DFT results

## cubic ordered Ga₀.₈₇₅Al₀.₁₂₅As (F4̄3m, no. 216), chromium interstitial, an ordered alloy
DFT-r2SCAN results
Bader charge of the Cr atom in charge state +1: 0.77 e